transition-state theory on ωB97M-V//r2SCAN+rVV10 with a CCSD(T) cluster correction gives the reaction O-Si(nPr)(OMe)2* + H2O → O-Si(nPr)(OH)(OMe)* + MeOH (co-reactant's ligand exchange; following O-H* + Si(nPr)(OMe)3 → O-Si(nPr)(OMe)2* + MeOH; the grafted Si is bonded to one O of the surface) on hydroxylated α-cristobalite SiO2(101) with 4.9 single silanols per nm² (1.63 nm² cell) (remark: r2SCAN+rVV10 missed its lab check on barriers; a higher saddle may lie on the way) a log10[k(300 °C)/s⁻¹], starting from the adsorbed state of -0.8 and a log10[k(400 °C)/s⁻¹], starting from the adsorbed state of 1.0.

transition-state theory on HSE06-D3(BJ)//r2SCAN+rVV10 gives the reaction SnH2* → Sn* + H2(g) (elimination from an adsorbed fragment; the group's H leaves with one of its own H atoms) bridging neighbouring atoms of two dimers in one row (Si and Si) on silicon (001)-2x1 passivated with hydrogen except at the sites involved (2.36 nm² cell) (remark: not checked against measurements) a common logarithm of the barrier-crossing rate coefficient in s⁻¹ at 400 °C of 1.2, a common logarithm of the barrier-crossing rate coefficient in s⁻¹ at 600 °C of 4.0, a common logarithm of the barrier-crossing rate coefficient in s⁻¹ at 800 °C of 5.8 and a common logarithm of the barrier-crossing rate coefficient in s⁻¹ at 1000 °C of 7.0.

transition-state theory on r2SCAN+rVV10 predicts that the reaction Si2H6(g) → Si2H5* + H* (dissociative adsorption; Si2H5 goes to the Ge atom and H to the Si atom) at the two atoms of one dimer (bare Si and bare Ge) on H/Si(001)-(2×1), H-covered everywhere but the reaction site (2.36 nm² cell) (remark: this method missed its lab check on barriers) has a log10[k(800 °C)/s⁻¹], starting from the adsorbed state of 11.3 and a log10[k(1000 °C)/s⁻¹], starting from the adsorbed state of 11.5.

transition-state theory on ωB97M-V//r2SCAN+rVV10 gives the ligand transfer O* + Hacnac → O-H* + acnac* (acnac = 4-iminopent-2-en-2-olate), which hands acnac to a top Zn atom (originally bonded to 3 O) on clean w-ZnO(10-10) (1.34 nm² cell) (remark: not checked against measurements) a log10 of the kinetic constant in s⁻¹ for the adsorbed molecule passing over the barrier at 150 °C of 11.7, a log10 of the kinetic constant in s⁻¹ for the adsorbed molecule passing over the barrier at 250 °C of 11.9 and a log10 of the kinetic constant in s⁻¹ for the adsorbed molecule passing over the barrier at 350 °C of 12.1.

transition-state theory on rev-vdW-DF2//r2SCAN+rVV10 gives the reaction Bi (adatom) + Ge (top layer) → Bi (top layer) + Ge (adatom) (an adatom's exchange into the top layer) on clean Ge(001) 2×1 (2.56 nm² cell) (remark: not checked against measurements) a base-10 logarithm of the barrier-crossing rate constant in s⁻¹ at 300 °C of 7.1, a base-10 logarithm of the barrier-crossing rate constant in s⁻¹ at 400 °C of 8.0 and a base-10 logarithm of the barrier-crossing rate constant in s⁻¹ at 500 °C of 8.6.

transition-state theory on r2SCAN+rVV10 predicts that the etch step *TaO + *Cl → TaOCl(g) (the Ta is an adatom, and takes Cl from the terrace) on Ta(110) with 3.3 Cl/nm² on the terrace (1.23 nm² cell) (remark: not checked against measurements; a higher saddle may lie on the way; the products lie above the transition state) has a log10 of the first-order rate constant k (s⁻¹) for crossing the barrier at 25 °C of 6.0, a log10 of the first-order rate constant k (s⁻¹) for crossing the barrier at 250 °C of 8.9 and a log10 of the first-order rate constant k (s⁻¹) for crossing the barrier at 600 °C of 10.5.

transition-state theory on HSE06-D3(BJ)//r2SCAN+rVV10 gives the reaction CH3* → CH2* + H* (decomposition of an adsorbed fragment; the group's H moves to a surface C atom that is bonded to its site) at two bonded surface atoms (Si-CH3 and bare C) on otherwise hydrogen-covered 4H-SiC(11-20) (1.07 nm² cell) (remark: r2SCAN+rVV10 missed its lab check on barriers) a base-10 logarithm of the barrier-crossing rate constant in s⁻¹ at 1100 °C of 6.5, a base-10 logarithm of the barrier-crossing rate constant in s⁻¹ at 1350 °C of 7.5 and a base-10 logarithm of the barrier-crossing rate constant in s⁻¹ at 1600 °C of 8.3.

transition-state theory on rev-vdW-DF2//r2SCAN+rVV10 predicts that the reaction N-AlMe2* + NH3 → N-AlMe(NH2)* + CH4 (co-reactant's ligand exchange; following N-H* + AlMe3 → N-AlMe2* + CH4; the grafted Al is bonded to one N and two NH2 of the surface) on β-Si3N4(0001) surface with 6.0 NH2/nm² and 6.0 NH/nm² (1.50 nm² cell) (remark: r2SCAN+rVV10 missed its lab check on barriers) has a log10[k(300 °C)/s⁻¹], starting from the adsorbed state of -1.5 and a log10[k(400 °C)/s⁻¹], starting from the adsorbed state of 0.5.

transition-state theory on r2SCAN+rVV10 predicts that the etch step *MoO2Cl + *Cl → MoO2Cl2(g) (the Mo is an adatom, and takes Cl from the terrace) on Mo(110) with 5.4 Cl/nm² on the terrace (1.12 nm² cell) (remark: not checked against measurements; the products lie above the transition state) has a log10 of the first-order rate constant for the step from the initial state, in s⁻¹, at 25 °C of 10.6, a log10 of the first-order rate constant for the step from the initial state, in s⁻¹, at 250 °C of 11.5 and a log10 of the first-order rate constant for the step from the initial state, in s⁻¹, at 600 °C of 12.0.

transition-state theory on rev-vdW-DF2//r2SCAN+rVV10 gives the reaction HfCl4 → HfCl3* + Cl* (dissociative adsorption) on bare monoclinic HfO2(-111) (1.31 nm² cell) (remark: r2SCAN+rVV10 missed its lab check on barriers; a lower path may exist) a log10[k(100 °C)/s⁻¹], starting from the adsorbed state of 2.4, a log10[k(200 °C)/s⁻¹], starting from the adsorbed state of 4.5, a log10[k(300 °C)/s⁻¹], starting from the adsorbed state of 5.9 and a log10[k(400 °C)/s⁻¹], starting from the adsorbed state of 6.8.

transition-state theory on rev-vdW-DF2//r2SCAN+rVV10 gives the reaction H2O → OH* + H* (dissociative adsorption) on bare Ir(111) surface (1.02 nm² cell) (remark: r2SCAN+rVV10 missed its lab check on barriers) a log10[k(300 °C)/s⁻¹], starting from the adsorbed state of 6.3 and a log10[k(400 °C)/s⁻¹], starting from the adsorbed state of 7.2.

transition-state theory on rev-vdW-DF2//r2SCAN+rVV10 gives the reaction N-AlMeCl* + NH3 → N-AlCl(NH2)* + CH4 (co-reactant's ligand exchange; following N-H* + AlMe2Cl → N-AlMeCl* + CH4; the grafted Al is bonded to one N and one NH2 of the surface) on AlN(10-10), with one NH2 on each top Al and one H on each top N (0.93 nm² cell) (remark: r2SCAN+rVV10 missed its lab check on barriers) a log10[k(300 °C)/s⁻¹], starting from the adsorbed state of 0.7 and a log10[k(400 °C)/s⁻¹], starting from the adsorbed state of 2.6.

transition-state theory on r2SCAN+rVV10 gives the reaction Ge-H* + HfCl4 → Ge-Cl* + HfHCl3 (ligand's swap with surface hydrogen) on H-passivated Ge(100)-(2×1), each dimer atom bonded to one H (1.28 nm² cell) (remark: not checked against measurements; the products lie above the transition state) a log10[k(300 °C)/s⁻¹], starting from the adsorbed state of 1.6 and a log10[k(400 °C)/s⁻¹], starting from the adsorbed state of 3.2.

transition-state theory on r2SCAN+rVV10 gives the reaction Et* → CH2=CH2* + H* (ligand's decomposition on a metal; following C2H6 → Et* + H) on bare Ru(0001) surface (1.01 nm² cell) a base-10 logarithm of the barrier-crossing rate constant in s⁻¹ at 100 °C of 11.8, a base-10 logarithm of the barrier-crossing rate constant in s⁻¹ at 200 °C of 12.0 and a base-10 logarithm of the barrier-crossing rate constant in s⁻¹ at 300 °C of 12.2.

transition-state theory on HSE06-D3(BJ)//r2SCAN+rVV10 gives the reaction SiH4(g) → SiH3* + H* (dissociative adsorption) at the two atoms of one dimer (bare Si and bare Si) on clean Si(001)-2×1 having a lone antimony atom in the subsurface position just under the site (2.36 nm² cell) (remark: r2SCAN+rVV10 missed its lab check on barriers; a barrierless path may exist; its electronic state is in doubt) a log10[k(800 °C)/s⁻¹], starting from the adsorbed state of 10.3 and a log10[k(1000 °C)/s⁻¹], starting from the adsorbed state of 10.6.

transition-state theory on HSE06-D3(BJ)//r2SCAN+rVV10 predicts that the reaction H* + H* → H2(g) (recombinative desorption) at neighbouring atoms of two dimers in one row (Ge-H and Ge-H) on H-covered Ge(001)-(2×1) with one As atom as the other half of the first atom's dimer (no H on As, 2.56 nm² cell) (remark: r2SCAN+rVV10 missed its lab check on barriers) has a base-10 logarithm of the barrier-crossing rate constant in s⁻¹ at 300 °C of -1.4, a base-10 logarithm of the barrier-crossing rate constant in s⁻¹ at 400 °C of 0.8 and a base-10 logarithm of the barrier-crossing rate constant in s⁻¹ at 500 °C of 2.4.

transition-state theory on r2SCAN+rVV10 gives the reaction Mg (adatom) + In (top layer) → Mg (top layer) + In (adatom) (an adatom's exchange into the top layer) on bare InAs(110) surface (1.57 nm² cell) (remark: not checked against measurements) a base-10 logarithm of the barrier-crossing rate constant in s⁻¹ at 400 °C of 5.4, a base-10 logarithm of the barrier-crossing rate constant in s⁻¹ at 550 °C of 6.7 and a base-10 logarithm of the barrier-crossing rate constant in s⁻¹ at 700 °C of 7.6.

transition-state theory on r2SCAN+rVV10 gives the reaction Bi (adatom) + Ge (top layer) → Bi (top layer) + Ge (adatom) (an adatom's exchange into the top layer) on clean 2×1 Si(001) with all top-layer sites occupied by germanium (2.36 nm² cell) (remark: not checked against measurements) a base-10 logarithm of the barrier-crossing rate constant in s⁻¹ at 400 °C of 5.7, a base-10 logarithm of the barrier-crossing rate constant in s⁻¹ at 600 °C of 7.3, a base-10 logarithm of the barrier-crossing rate constant in s⁻¹ at 800 °C of 8.3 and a base-10 logarithm of the barrier-crossing rate constant in s⁻¹ at 1000 °C of 9.0.

transition-state theory on HSE06-D3(BJ)//r2SCAN+rVV10 gives the reaction O-H* + O-Co(C5H5)* → (O)2Co* + CpH (later ligand exchange; following O-H* + CoCp2 → O-Co(C5H5)* + CpH; the grafted Co is bonded to one O and two OH of the surface) on hydroxyl-covered α-Al2O3(0001) surface bearing 15.3 bridging OH groups nm⁻² (1.37 nm² cell) (remark: r2SCAN+rVV10 missed its lab check on barriers; a spin crossing wasn't calculated; the products lie above the transition state; the reference surface isn't in its lowest form; the surface rearranged as it relaxed) a lg(k/s⁻¹), path start → TS, at 100 °C of -6.7, a lg(k/s⁻¹), path start → TS, at 200 °C of -2.7, a lg(k/s⁻¹), path start → TS, at 300 °C of -0.1 and a lg(k/s⁻¹), path start → TS, at 400 °C of 1.8.

transition-state theory on RPBE//r2SCAN+rVV10 gives the etch step *W + *F → WF(g) (the W is an adatom, and takes F from the terrace) on W(110) with 0.9 F/nm² on the terrace (1.13 nm² cell) (remark: not checked against measurements; a higher saddle may lie on the way; the products lie above the transition state; the saddle may be that of another motion) a log10 of the first-order rate constant k (s⁻¹) for crossing the barrier at 25 °C of 8.8, a log10 of the first-order rate constant k (s⁻¹) for crossing the barrier at 250 °C of 10.5 and a log10 of the first-order rate constant k (s⁻¹) for crossing the barrier at 600 °C of 11.5.

transition-state theory on r2SCAN+rVV10 predicts that the ligand transfer O* + Hhfac → O-H* + hfac*, which hands hfac to a top Sn atom (originally bonded to 5 O) on uncovered (110) surface of SnO2 in the rutile structure (1.29 nm² cell) (remark: not checked against measurements; a lower path may exist; sensitive to the slab's thickness) has a log10 of the kinetic constant in s⁻¹ for the adsorbed molecule passing over the barrier at 150 °C of 10.8, a log10 of the kinetic constant in s⁻¹ for the adsorbed molecule passing over the barrier at 250 °C of 11.3 and a log10 of the kinetic constant in s⁻¹ for the adsorbed molecule passing over the barrier at 350 °C of 11.6.

transition-state theory on r2SCAN+rVV10 gives the reaction O-H* + O-Ta(NMe2)4* → (O)2Ta(NMe2)3* + HNMe2 (later ligand exchange; following O-H* + Ta(NMe2)5 → O-Ta(NMe2)4* + HNMe2; the grafted Ta is bonded to two O of the surface) on amorphous InGaZnO4 surface with an OH density of 6.9 nm⁻² (1.16 nm² cell) (remark: this method missed its lab check on barriers; a higher saddle may lie on the way; one patch of a glass that a learned potential made; the products lie above the transition state) a base-10 logarithm of the barrier-crossing rate constant in s⁻¹ at 100 °C of 0.1, a base-10 logarithm of the barrier-crossing rate constant in s⁻¹ at 200 °C of 2.6, a base-10 logarithm of the barrier-crossing rate constant in s⁻¹ at 300 °C of 4.2 and a base-10 logarithm of the barrier-crossing rate constant in s⁻¹ at 400 °C of 5.4.

transition-state theory on r2SCAN+rVV10 gives the reaction Te (adatom) + Si (top layer) → Te (top layer) + Si (adatom) (an adatom's exchange into the top layer) on clean Si(001)-2×1, strained by +1.5% in its plane (2.44 nm² cell) (remark: not checked against measurements; a bare dimer is flat rather than buckled in some state; a lower path may exist; a structure isn't fully relaxed; on this stretched face a flat dimer may be lower) a base-10 logarithm of the barrier-crossing rate constant in s⁻¹ at 400 °C of -4.6, a base-10 logarithm of the barrier-crossing rate constant in s⁻¹ at 600 °C of -0.5, a base-10 logarithm of the barrier-crossing rate constant in s⁻¹ at 800 °C of 2.1 and a base-10 logarithm of the barrier-crossing rate constant in s⁻¹ at 1000 °C of 3.9.

transition-state theory on r2SCAN+rVV10 predicts that the reaction In (second layer) + Ge (top layer) → In (top layer) + Ge (second layer) (direct exchange between the top two layers; the two bonded atoms swap places directly, with no adatom or vacancy to help) on clean Ge(001) 2×1 (2.56 nm² cell) (remark: not checked against measurements) has a log10 of the rate constant in s⁻¹ from an intermediate at 300 °C of 5.7, a log10 of the rate constant in s⁻¹ from an intermediate at 400 °C of 6.8 and a log10 of the rate constant in s⁻¹ from an intermediate at 500 °C of 7.6.